LAK on r2SCAN geometries run on P63mc ZnO containing 1.2×10²¹ cm⁻³ of Re_Zn substitutional defects (2.78% of Zn sites), neutral dopants repeated periodically, r2SCAN lattice constants of the undoped host, site symmetry 1, SOC neglected (remark: not checked against measurements; another form is close in energy, and other methods may prefer it) finished: theoretical mean energy of the second-lowest majority-spin Re d level in the gap (above the valence band edge) = 1.06 eV, theoretical bottom of the second-lowest majority-spin Re d level in the gap (above the valence band edge) = 0.80 eV, theoretical top of the second-lowest majority-spin Re d level in the gap (above the valence band edge) = 1.19 eV, filling of the second-lowest majority-spin Re d level in the gap = 100 %, share on Re of the second-lowest majority-spin Re d level in the gap = 54 %